B3LYP-D4/C-PCM predicts that the second transition state in the aqueous cleavage of the In-O bond of In(OH)2(H2O)-OIn(OH)2(H2O) (a cluster model of In2O3) by NH2OH (by its O) (3 further explicit waters, etchant at 1 mol/L, a path on which the metal first binds the new group; at this point: In-O forms and In-N breaks) has an In-O bond distance (bond to the leaving group) of 2.161 angstrom, a magnitude of the unstable-mode frequency of 134 cm⁻¹, a length of the partially formed In-O bond of 2.344 angstrom and an angle between the incoming and leaving groups at the reaction center of 87 degrees.
B3LYP-D4/C-PCM gives InCl2(H2O)-OIn(OH)2(H2O) (In2O3 cluster model) + F⁻ at TS1 of aqueous In-O bond cleavage (3 further explicit waters, etchant at 1 mol/L, a path on which the metal first binds the new group; at this point: In-F forms) an In-O bond distance (bond to the leaving group) of 2.195 angstrom, a magnitude of the unstable-mode frequency of 86 cm⁻¹, a length of the partially formed In-F bond of 2.900 angstrom and an angle between the incoming and leaving groups at the reaction center of 89 degrees.
B3LYP-D4/C-PCM gives the fourth transition state in the aqueous cleavage of the In-O bond of In(OH)2(H2O)-OSi(OH)3 (a cluster model of a silicate of In) by H2O2 (keeping its O-O bond) (3 further explicit waters, etchant at 1 mol/L, a path on which the metal first binds the new group; at this point: In-O breaks) (remark: a structure keeps a stray imaginary mode) an In-O bond distance (bond to the leaving group) of 3.173 angstrom and a magnitude of the unstable-mode frequency of 62 cm⁻¹.
B3LYP-D4/C-PCM gives the TS3 structure on the In–O cleavage pathway of In(OH)2(H2O)-OIn(OH)2(H2O) (a molecular model of In2O3) reacting with H3PO4 in water (3 further explicit waters, etchant at 1 mol/L, a path on which the metal first binds the new group; at this point: In-O breaks) an In-O bond distance (bond to the leaving group) of 3.042 angstrom and a magnitude of the unstable-mode frequency of 80 cm⁻¹.
ωB97X-D3(BJ) gives the gas-phase protolysis InCp + CH3C(O)OH → In(CH3C(O)O) + CpH a r_In–O (new bond in product 1) of 2.32 angstrom, a BO_Mayer(In–O) of the new bond in product 1 of 0.74, a q_Hirshfeld(In) in product 1 of 0.40 e, a length of the new hydrogen–carbon bond in the second reaction product of 1.11 angstrom and a Mayer bond order (MBO) of the newly formed H–C bond in the second product of 0.92.